Simulation summary

Within r²SCAN, a (10$\bar{1}$0)-oriented film of GeMnPd (about 10 Å thick, with Hf for the outermost Pd) is found to have a D(E) averaged from about 0.2 eV below to about 0.2 eV above E$_F$ of 0.510 states/eV per atom, a spin polarisation near the Fermi level of -6.06 % and a largest local magnetic moment (spin contribution) of 3.727 Bohr magnetons.